Calculated properties

crystal, functional, ratio of absorption cross-section to particle volume for a small sphere suspended in water at wavelengths of 400 to 700 nm [μm²/μm³], ratio of absorption cross-section to particle volume for a small sphere suspended in water at wavelengths of 700 to 1350 nm [μm²/μm³]
B1 LaBi, r2SCAN+rVV10, 10, 4.6